First-principles data

PET-MAD-S 1.6 (machine-learned potential) run on In3GaAsSb3 (Pm) finished: lowest zone-center optical phonon frequency (negative if imaginary) = 42.77 cm-1
MACE-MPA-0 (machine-learned potential) run on rhombohedral Sc4NiPt2Pd (R-3m) finished: lowest zone-center optical phonon frequency (negative if imaginary) = 48.98 cm-1
MEAM (force field) run on rhombohedral MnFeCoNi (R3m) finished: lowest zone-center optical phonon frequency (negative if imaginary) = 92.39 cm-1
r2SCAN meta-GGA run on 4H-germanium carbide (P6_3mc), -1.5% uniaxial strain along [0001] finished: lowest zone-center optical phonon frequency (negative if imaginary) = 122.5 cm-1, ⟨ε_∞⟩ = 7.512, isotropically averaged refractive index n(λ → ∞) = 2.741, signed birefringence (n_ε − n_ω) = -0.001
SevenNet-0 (machine-learned potential) run on bixbyite-type nickel sesquioxide finished: lowest zone-center optical phonon frequency (negative if imaginary) = 100.0 cm-1
PET-OMat-S (machine-learned potential) run on tetragonal MoSn2O6 (P4_2/mnm) finished: lowest zone-center optical phonon frequency (negative if imaginary) = 90.89 cm-1
HSE06 hybrid DFT run on tetragonal Ti5IrGa2 (I4/mmm) finished: lowest zone-center optical phonon frequency (negative if imaginary) = 119.6 cm-1
r2SCAN meta-GGA run on cubic TaCo2 (Fd-3m), on the lattice of PuCo2 (remark: doubtful) finished: lowest zone-center optical phonon frequency (negative if imaginary) = 92.08 cm-1
r2SCAN+D3(BJ) run on monoclinic C2H4N2S2 (P2_1/c), at 2 GPa finished: lowest zone-center optical phonon frequency (negative if imaginary) = 78.49 cm-1
SevenNet-l3i5 (machine-learned potential) run on trigonal CaBAsO5 (P3_121) finished: lowest zone-center optical phonon frequency (negative if imaginary) = -128.7 cm-1
PET-OMat-S (machine-learned potential) run on orthorhombic Hg7Cu (Fmmm) finished: lowest zone-center optical phonon frequency (negative if imaginary) = -28.30 cm-1
DFT (PBEsol) run on wurtzite magnesium telluride (P6_3mc) finished: lowest zone-center optical phonon frequency (negative if imaginary) = 36.30 cm-1
HSE06+D3(BJ) run on C12H32N2Se9 (C2) finished: lowest zone-center optical phonon frequency (negative if imaginary) = 22.19 cm-1
SevenNet-0 (machine-learned potential) run on tetragonal Cr10FeCo (I4/mmm) finished: lowest zone-center optical phonon frequency (negative if imaginary) = -66.16 cm-1
Stillinger-Weber (force field) run on Hg3Zn3SeTe5 (P3m1) finished: lowest zone-center optical phonon frequency (negative if imaginary) = 22.16 cm-1
PET-OMat-S (machine-learned potential) run on monoclinic Hf2TiTaO8 (C2/m) finished: lowest zone-center optical phonon frequency (negative if imaginary) = 49.90 cm-1